At the r2SCAN+rVV10 with HSE06 band edges level, Te on the Zn site (Te_Zn) in CdTe₂Zn (Cm) (site 2a at 0.49 0 0.49) shows a zero-phonon line for hole capture in charge state -1 of 1.14 eV, an E_rel (h⁺ capture at q = -1) of 0.63 eV, an average vibrational quantum for hole capture by a center of charge -1 of 8 meV, a Huang–Rhys factor (lower bound) for hole capture in the -1 charge state of 76.8, a ΔE_b (classical, nonradiative hole capture, q = -1) of 0.10 eV and a PL band maximum ħω_max for radiative capture of a VBM hole in charge state -1 of 0.51 eV.